At the r2SCAN meta-GGA level, Mn in dilute solid solution in Fe2CoGa (space group #216) shows a heat of solution of Mn of -0.23 eV, a heat of solution of Mn at saturation of 0.11 eV and a change of volume by one atom of Mn of 2.4 Å³.

At the r2SCAN meta-GGA level, Mn in dilute solid solution in HfZr2N3 (space group #164) shows a heat of solution of Mn of -0.45 eV, a heat of solution of Mn at saturation of -0.27 eV and a change of volume by one atom of Mn of -1.1 Å³.

At the r2SCAN meta-GGA level, Mn in dilute solid solution in TiNbC2 (space group #166) shows a heat of solution of Mn of 0.98 eV, a heat of solution of Mn at saturation of 1.09 eV and a change of volume by one atom of Mn of -3.9 Å³.